Computed values

HSE run on Pt2CuIn [I4/mmm], (100) surface, 6.0 Å film (remark: doubtful: it includes the strain energy of another functional's geometry) finished: γ_surf = 1.54 J/m2
r²SCAN run on CoLa4Cl5 [C2/m], Cl_i^0, supercell of 30 atoms finished: largest displacement of a host atom = 0.908 Å